{"formula": "BePb4SSe4", "sg": "R3m", "xc": "DFT-r2SCAN", "directionally averaged hole effective mass (harmonic mean) [m_0]": 0.623}
{"formula": "LaGaSe2", "sg": "P21", "case": "+3% biaxial strain in the (001) plane, other dimensions held", "xc": "DFT-HSE06", "computed energy band gap [eV]": 1.14}
{"formula": "Si6CSn2Ge3", "sg": "C2", "case": "-0.8% biaxial strain in the (001) plane", "xc": "DFT-r2SCAN", "remark": "without LO-TO splitting", "highest optical phonon frequency at Γ [cm-1]": 664}
{"formula": "rock-salt HfC", "sg": "Fm-3m", "xc": "PET-OMat-S (machine-learned potential)", "remark": "without LO-TO splitting", "highest optical phonon frequency at Γ [cm-1]": 363}
{"formula": "La6Ga2NO", "sg": "Fm-3m, #225", "xc": "DFT-PBEsol", "E_f [eV per atom]": -1.18}
{"formula": "ordered Sn0.8Si0.2S0.8Se1.2", "sg": "P3m1, #156", "xc": "evGW0@r²SCAN", "computed energy band gap [eV]": 0.97}
{"formula": "Cs3AgTe", "sg": "P63/m, #176", "xc": "DFT-r2SCAN", "remark": "doubtful", "average DOS within approximately ±0.2 eV of the Fermi level [states/eV per atom]": 0.330}
{"formula": "ordered Cd0.2Zn0.8Se0.8Te0.2", "sg": "Imm2, #44", "xc": "DFT-HSE06", "computed minimum direct band gap [eV]": 1.667}
{"formula": "Ta2CrMn2Co", "sg": "C2/m, #12", "xc": "DFT-PBEsol", "E_f [eV per atom]": -0.24}
{"formula": "Sr2Ir2AlSi", "sg": "P4mm, #99", "xc": "DFT-r2SCAN", "volume per atom [Å³ per atom]": 23.7}
{"formula": "ordered Sr0.5Ca0.5In2O4", "sg": "F-43m, #216", "xc": "DFT-r2SCAN", "E_f [eV per atom]": -2.21}
{"formula": "CaSiTeO6", "sg": "P-6c2, #188", "xc": "DFT-r2SCAN", "a-axis lattice constant [Å]": 4.909, "c lattice constant [Å]": 10.28, "mass per unit volume [g/cm^3]": 4.518, "mean nearest-neighbour (NN) spacing [Å]": 1.878, "minimum first-shell coordination distance d_min of Te [Å]": 1.921, "first-shell Te bond distance (max.) [Å]": 1.921}
{"formula": "HP-Bi2O3", "sg": "P31c, #159", "case": "-0.8% (0001) biaxial strain", "xc": "r²SCAN+D4", "ε_∞ (isotropic average)": 6.495, "n_avg (long-wavelength limit, mean over directions)": 2.549, "linear birefringence (e-ray index minus o-ray index)": 0.030, "experiment": "unstrained Bi2O3 (α (bismite), P21/c): refractive index 2.42 (at 589 nm)"}
{"formula": "Ti4IrPt", "sg": "P4/mmm, #123", "xc": "MACE-MPA-0 (machine-learned potential)", "lowest Γ-point phonon frequency excluding acoustic modes (imaginary reported as negative) [cm-1]": 82.69}
{"formula": "Hf2PtNiGe2", "sg": "P-4m2, #115", "xc": "PET-OMat-S (machine-learned potential)", "G_H [GPa]": 69.33, "VRH Young's modulus [GPa]": 179.2, "elastic stiffness c11 [GPa]": 237.1, "elastic stiffness c12 [GPa]": 81.96, "elastic stiffness c13 [GPa]": 107.7, "elastic stiffness c33 [GPa]": 225.5}
{"formula": "RuCu2Al3", "sg": "P-3m1", "xc": "DFT-HSE06", "remark": "without LO-TO splitting", "highest optical phonon frequency at Γ [cm-1]": 328}
{"formula": "GaMoO4F", "sg": "P4/nmm", "xc": "HSE12s", "elastic-constant Debye temperature T_D [K]": 474.9}
{"formula": "WV3N4", "sg": "Cmm2, #35", "xc": "DFT-HSE06", "average DOS within approximately ±0.2 eV of the Fermi level [states/eV per atom]": 0.186}
{"formula": "LaNi3Cu2", "sg": "Cmmm, #65", "xc": "DFT-r2SCAN", "E_f [eV per atom]": -0.22, "experiment": "LaNi3Cu2 (P6/mmm): formation enthalpy -128.3 kJ/mol (298 K)"}
{"formula": "ordered Na0.5Li1.5BeS2", "sg": "Cm, #8", "xc": "r²SCAN+rVV10", "volume per atom [Å³ per atom]": 15.6}
{"formula": "NiSnF6", "sg": "R-3, #148", "case": "uniaxially strained by -3% along [0001], zero transverse strain", "xc": "r²SCAN-L", "max. atomic spin moment m_s [μB]": 1.737, "strain energy [meV atom⁻¹]": 4.174, "uniaxial stress (tension positive) [GPa]": -3.093}
{"formula": "Hf3ZrCN3", "sg": "Pmmm", "xc": "PET-OMAD-S (machine-learned potential)", "volume per atom [Å³ per atom]": 11.7}
{"formula": "Ba2SrRuO6", "sg": "R-3, #148", "xc": "MACE-MPA-0 (machine-learned potential)", "remark": "not the ground state; without LO-TO splitting", "highest optical phonon frequency at Γ [cm-1]": 685}
{"formula": "YNbGa", "sg": "P4/nmm, #129", "case": "keeping the YNbSi lattice", "xc": "DFT-PBEsol", "remark": "doubtful", "c-axis Drude plasma frequency [eV]": 2.376, "ρ_0λ along c [10⁻¹⁶ Ω m²]": 30.67}